First-principles data

An O atom (bonded to 1 Ga at 1.75 Å, 1 Zn at 2.00 Å and 1 In at 2.08 Å; 3.0 Å from the defect's centre; 1.8 Å into the amorphous InGa3Zn2O8 from the interface) at an O vacancy with added F (charge +1; 0.8 Å into the amorphous InGa3Zn2O8 from the interface) in a stack of amorphous InGa<sub>3</sub>Zn<sub>2</sub>O<sub>8</sub> capped with amorphous HfO<sub>2</sub> was studied in HSE06 ΔSCF (remark: atoms' shifts narrowly missed their lab check; one small model of the interface; includes a wider rearrangement of the stack), where its core-level O 1s binding-energy shift (relative to the mean line inside the amorphous InGa3Zn2O8 without the defect) equals -0.09 eV.
Si on Zr's site next to interstitial O in monoclinic ZrO2 (P21/c) (charge -2, on the O site with 3 Zr at 2.05 to 2.16 Å, atom: O with 3 Zr at 2.05 to 2.34 Å and 4 O at 2.44 to 2.65 Å, part of the defect) was studied in r²SCAN ΔSCF (remark: such values missed their lab check), where its core-level O 1s binding-energy shift (relative to the mean over O's sites in the perfect crystal) equals -1.17 eV, its initial-state part of the O 1s shift (relative to the mean over O's sites in the perfect crystal) equals -0.97 eV and its final-state (screening) part of the O 1s shift (relative to the mean over O's sites in the perfect crystal) equals -0.20 eV.
An O atom (neighbours Zn at 1.92 Å (which has 4 O), In at 2.01 Å (5 O), In at 2.19 Å (2 O); 3.15 Å from the defect) at an O vacancy holding one H (charge -1; as H on metal; the missing O was bonded to 2 In and 1 Ga; nearest metals Ga at 1.9 Å, In at 2.0 Å, In at 3.1 Å, Zn at 3.1 Å and In at 3.8 Å) in low-density amorphous InGaZnO<sub>4</sub> (4.75 g/cm³) was studied in HSE06 ΔSCF on r²SCAN geometries (remark: not checked against measurements; a learned potential made the glass; it may ionize in a larger cell; metals trap two of the electrons, and in HSE06 such forms are almost never as stable as charge +1; without the cell's charged background, about 0.2 eV higher per unit of positive charge), where its core-level O 1s binding-energy shift (relative to its element's mean in the defect-free film) equals -1.20 eV.
An O atom (bonded to H and C, and to Al of the surface) of intact adsorbed MeOH on amorphous Al2O3 with 7.2 F per nm² (coverage 0.90 per nm²) was studied in r²SCAN ΔSCF on r²SCAN+rVV10 geometries (remark: not checked against measurements; one small patch, and a learned potential made the glass; the surface is metastable, as it has a lower form), where its core-level O 1s binding-energy shift (relative to O bonded to H and C in gaseous MeOH) equals 2.34 eV, its initial-state part of the O 1s shift (relative to O bonded to H and C in gaseous MeOH) equals 3.54 eV and its final-state (screening) part of the O 1s shift (relative to O bonded to H and C in gaseous MeOH) equals -1.20 eV.
Within HSE06 ΔSCF, an O atom (bonded to 1 Hf at 1.96 Å and 2 La at 2.42 to 2.44 Å; 1.5 Å into the amorphous La2O3 from the interface) in a stack of amorphous La2O3 on amorphous HfO2 (remark: atoms' shifts narrowly missed their lab check; one small model of the interface) is found to have a core-level O 1s binding-energy shift (relative to the mean line inside the amorphous La2O3) of 0.37 eV.
Within HSE06 ΔSCF on r²SCAN geometries, an O atom (of a hydroxyl; neighbours Ga at 1.89 Å (which has 4 O), Zn at 2.04 Å (5 O); H at 1.005 Å; 1.0 Å from the defect) at interstitial H (charge +1; as a hydroxyl; nearest metals Zn at 2.3 Å, Ga at 2.4 Å, Zn at 2.9 Å, Zn at 3.0 Å and In at 3.0 Å) in amorphous In-Ga-Zn oxide (In:Ga:Zn = 2:1:1) (remark: a learned potential made the glass; the structure isn't a minimum in HSE06; without the cell's charged background, about 0.2 eV higher per unit of positive charge) is found to have a core-level O 1s binding-energy shift (relative to its element's mean in the defect-free film) of 1.27 eV.
An O atom (bonded to C and Si; O-C 1.41 Å, O-Si 1.68 Å) of intact adsorbed Si(OEt)4 on amorphous HfO2 with 6.7 OH per nm² (coverage 0.84 per nm²) was studied in r²SCAN ΔSCF on r²SCAN+rVV10 geometries (remark: not checked against measurements; one small patch, and a learned potential made the glass; a bond of the surface opens), where its core-level O 1s binding-energy shift (relative to O bonded to C and Si in gaseous Si(OEt)4) equals -1.12 eV, its initial-state part of the O 1s shift (relative to O bonded to C and Si in gaseous Si(OEt)4) equals -0.18 eV and its final-state (screening) part of the O 1s shift (relative to O bonded to C and Si in gaseous Si(OEt)4) equals -0.94 eV.
Within LAK ΔSCF on r²SCAN geometries, an O atom (neighbours In at 2.16 Å (which has 5 O), In at 2.17 Å (6 O), In at 2.20 Å (6 O), In at 2.26 Å (6 O)) in a-InGaZnO (In:Ga:Zn = 4:2:3) (undefected host, quenched structure no. 2) (remark: not checked against measurements; a learned potential made the glass) is found to have a core-level O 1s binding-energy shift (relative to its element's mean in the defect-free film) of -0.60 eV.
Within r²SCAN ΔSCF on HSE06 geometries, an O atom (bonded to 2 Si at 1.63 Å with an angle of 135°; 4.8 Å from the defect's centre; 4.0 Å into the amorphous SiO2 from the interface) at an O vacancy (charge 0; 3.5 Å into the amorphous SiO2 from the interface) in a stack of monoclinic-phase (001) HfO<sub>2</sub> on top of a-SiO<sub>2</sub> (remark: atoms' shifts narrowly missed their lab check; one small model of the interface) is found to have a core-level O 1s binding-energy shift (relative to the same atom without the defect) of -0.06 eV.
An O atom (bonded to Mo; one of 2 alike) of intact adsorbed MoO2Cl2 on Si(100)-(2×1), with one OH and one H on each dimer, and every OH on the same side of the row (coverage 0.85 per nm²) was studied in HSE06 ΔSCF on r²SCAN+rVV10 geometries (remark: not checked against measurements; at best metastable, as a reacted form is lower; less sure, as electrons probably drifted into a level that the hole pulls down), where its core-level O 1s binding-energy shift (relative to O bonded to Mo in gaseous MoO2Cl2) equals -3.03 eV.
An O atom (bonded to 1 H at 0.98 Å and 2 Al at 1.78 to 1.87 Å; bonded to the added H; 2.4 Å into the amorphous Al2O3 from the interface) at an O vacancy with added 2 H (charge +4; 1.1 Å into the amorphous Al2O3 from the interface) in a stack of amorphous Al2O3 on amorphous InGa3Zn2O8 was studied in PBEsol ΔSCF on HSE06 geometries (remark: atoms' shifts narrowly missed their lab check; one small model of the interface; includes a wider rearrangement of the stack; atoms move off their sites; the passivant doesn't stay bonded at the defect; includes this model's interface dipole), where its core-level O 1s binding-energy shift (relative to the mean line inside the amorphous InGa3Zn2O8 without the defect) equals 3.32 eV, its initial-state part of the O 1s shift (relative to the mean line inside the amorphous InGa3Zn2O8 without the defect) equals 1.83 eV and its final-state (screening) part of the O 1s shift (relative to the mean line inside the amorphous InGa3Zn2O8 without the defect) equals 1.49 eV.
Within HSE06 ΔSCF on r²SCAN geometries, an O atom (neighbours Ga at 1.88 Å (which has 4 O), Zn at 2.02 Å (4 O), In at 2.15 Å (6 O), Zn at 2.19 Å (5 O)) in a-InGaZnO (In:Ga:Zn = 5:1:6) (undefected host, quenched structure no. 2) (remark: not checked against measurements; a learned potential made the glass) is found to have a core-level O 1s binding-energy shift (relative to its element's mean in the defect-free film) of 0.21 eV.
Within HSE06 ΔSCF on r²SCAN geometries, an O atom (neighbours Ga at 1.84 Å (which has 4 O), Ga at 1.88 Å (5 O), In at 2.17 Å (5 O)) in amorphous In-Ga-Zn oxide (In:Ga:Zn = 1:3:2) (defect-free, quenched sample 7) (remark: not checked against measurements; a learned potential made the glass) is found to have a core-level O 1s binding-energy shift (relative to its element's mean in the defect-free film) of 0.30 eV.
An O atom (of a hydroxyl; neighbours Ga at 1.84 Å (which has 4 O), Ga at 1.89 Å (5 O); H at 1.044 Å; 1.04 Å from the defect) at interstitial H (charge +1; as a hydroxyl; nearest metals Ga at 2.3 Å, Ga at 2.4 Å, Zn at 2.4 Å, Ga at 2.7 Å and Ga at 2.8 Å) in non-crystalline Ga-Zn oxide of metal composition Ga:Zn = 5:1 was studied in HSE06 ΔSCF on r²SCAN geometries (remark: a learned potential made the glass; without the cell's charged background, about 0.2 eV higher per unit of positive charge), where its core-level O 1s binding-energy shift (relative to its element's mean in the defect-free film) equals 0.95 eV.
An O atom (bonded to 2 Si at 1.62 to 1.65 Å with an angle of 140°; 3.3 Å from the defect's centre; 1.0 Å into the amorphous SiO2 from the Si/SiO2 interface at the channel's lower face) at a Si dangling bond (backed by three Si) (charge 0; spin moment 1 μB; 0.7 Å into the Si from the Si/SiO2 interface at the channel's lower face) in a stack of Al-doped HfO<sub>2</sub>/SiO<sub>2</sub>/Si(001) was studied in HSE06 ΔSCF (remark: atoms' shifts narrowly missed their lab check; one small model of the interface; the mean of any spin-split line), where its core-level O 1s binding-energy shift (relative to the same atom without the defect) equals -0.02 eV.
Within HSE06 ΔSCF on r²SCAN+rVV10 geometries, an O atom (in C2H4O2; bonded to C, and to Si of the surface; accepting an H bond from O) of reacted acetic acid (turned into C3H7O2 (with CH3 from the slab, on Si)) on silylated SiO<sub>2</sub> (α-cristobalite, (101) face) with 2.4 –OSi(CH₃)₃ and 2.4 residual OH per nm² (surface concentration Γ = 0.61 nm⁻²) (remark: not checked against measurements; one of several forms of this termination; other products may be lower) is found to have a core-level O 1s binding-energy shift (relative to O bonded to C in gaseous AcOH) of -1.35 eV.
An O atom (bonded to H and C, and to Ir of the surface; donating an H bond to O) of intact adsorbed acetylacetone (enol) on Ir(111), with a quarter layer of O in fcc hollows (2×2) (coverage 0.98 per nm²) was studied in PBEsol ΔSCF on r²SCAN+rVV10 geometries (remark: not checked against measurements; a bond of the surface opens), where its core-level O 1s binding-energy shift (relative to O bonded to H and C in gaseous Hacac, after adding the adsorbate-free surface's work function) equals -1.38 eV.
Within PBEsol ΔSCF on HSE06 geometries, an O atom (bonded to 2 Si at 1.60 Å with an angle of 149°; 5.2 Å into the amorphous SiO2 from the interface) in a stack of SiO2 on Si(001) under 1.5% biaxial tension (remark: atoms' shifts narrowly missed their lab check; one small model of the interface) is found to have a core-level O 1s binding-energy shift (relative to the mean line inside the amorphous SiO2) of -0.14 eV, an initial-state part of the O 1s shift (relative to the mean line inside the amorphous SiO2) of -0.20 eV and a final-state (screening) part of the O 1s shift (relative to the mean line inside the amorphous SiO2) of 0.06 eV.
Within r²SCAN ΔSCF on r²SCAN+rVV10 geometries, an O atom (bonded to C, and to 3 Ru of the surface) of intact adsorbed acetone on clean (0001) surface of ruthenium (surface concentration Γ = 0.99 nm⁻²) (remark: not checked against measurements) is found to have a core-level O 1s binding-energy shift (relative to O bonded to C in gaseous acetone, after adding the adsorbate-free surface's work function) of -1.19 eV, an initial-state part of the O 1s shift (relative to O bonded to C in gaseous acetone, after adding the adsorbate-free surface's work function) of 3.12 eV and a final-state (screening) part of the O 1s shift (relative to O bonded to C in gaseous acetone, after adding the adsorbate-free surface's work function) of -4.31 eV.
An O atom (bonded to 3 Al at 1.77 to 1.97 Å; 4.0 Å into the amorphous Al2O3 from the interface) in a stack of amorphous InGaZnO<sub>4</sub> capped with amorphous Al<sub>2</sub>O<sub>3</sub> was studied in PBEsol ΔSCF on HSE06 geometries (remark: atoms' shifts narrowly missed their lab check; one small model of the interface; the band offset between the layers probably has the wrong sign), where its core-level O 1s binding-energy shift (relative to the mean line inside the amorphous InGaZnO4) equals 1.03 eV, its initial-state part of the O 1s shift (relative to the mean line inside the amorphous InGaZnO4) equals -0.31 eV and its final-state (screening) part of the O 1s shift (relative to the mean line inside the amorphous InGaZnO4) equals 1.34 eV.
Within RPBE ΔSCF on r²SCAN+rVV10 geometries, an O atom (in C4FeO4; bonded to C; one of 4 alike) of reacted Fe(CO)5 (split into C4FeO4 (on Cu) and CO (on Cu)) on clean (111) surface of copper (surface concentration Γ = 1.14 nm⁻²) (remark: not checked against measurements; other products may be lower) is found to have a core-level O 1s binding-energy shift (relative to O bonded to C in gaseous Fe(CO)5, the mean over its unlike such atoms, after adding the adsorbate-free surface's work function) of -3.66 eV.
The oxygen–oxygen complex (O<sub>i</sub>–O<sub>i</sub>) in bixbyite In<sub>2</sub>O<sub>3</sub> (Ia-3, no. 206) (charge 0, atom: O with 1 O at 1.49 Å and 3 In at 2.13 to 2.22 Å, bonded to the defect's own O) was studied in r²SCAN ΔSCF (remark: such values missed their lab check), where its core-level O 1s binding-energy shift (relative to the perfect crystal) equals 2.16 eV, its initial-state part of the O 1s shift (relative to the perfect crystal) equals 1.78 eV and its final-state (screening) part of the O 1s shift (relative to the perfect crystal) equals 0.38 eV.
Within r²SCAN ΔSCF on r²SCAN+rVV10 geometries, an O atom (bonded to O, and to Si of the surface; one of 2 alike) of intact adsorbed O3 on H:Si<sub>0.5</sub>Ge<sub>0.5</sub>(100)-(2×1) with both atoms of every dimer singly H-terminated (surface concentration Γ = 0.82 nm⁻²) (remark: not checked against measurements; one random arrangement of the alloy; at best metastable, as a reacted form is lower; a bond of the surface opens; less sure, as electrons probably drifted into a level that the hole pulls down) is found to have a core-level O 1s binding-energy shift (relative to O bonded to O in gaseous O3) of -4.78 eV and a final-state (screening) part of the O 1s shift (relative to O bonded to O in gaseous O3) of -3.10 eV.
An O atom (bonded to 2 Al at 1.79 to 1.80 Å and 1 Ga at 1.90 Å; 1.3 Å into the amorphous Al2O3 from the interface) in a stack of amorphous In<sub>3</sub>GaZn<sub>2</sub>O<sub>8</sub> capped with amorphous Al<sub>2</sub>O<sub>3</sub> was studied in HSE06 ΔSCF (remark: atoms' shifts narrowly missed their lab check; one small model of the interface; includes this model's interface dipole), where its core-level O 1s binding-energy shift (relative to the mean line inside the amorphous In3GaZn2O8) equals 1.33 eV.